Calculated properties

## amorphous HfO$_2$ with 6.7 OH per 100 Å² of surface, reaction O-H* + Hf(NMe2)4 → O-Hf(NMe2)3* + HNMe2 (Hf(NMe2)4 = tetrakis(dimethylamido)hafnium) at a full inhibitor layer of 1-octanethiol (bound by OctSH + OH* → C8H17S* + H2O; 4.2 per nm²), less one molecule per cell,, 1.19 nm² cell, gas at 10 Pa
transition-state theory on ωB97M-V//r2SCAN+rVV10 results
remark: not checked against measurements; an unconfirmed saddle; one patch of a glass that a learned potential made; with estimated vibrations
log10 of the surface reaction rate constant relative to the adsorbed state, k in s⁻¹, T = 250 °C: -8.1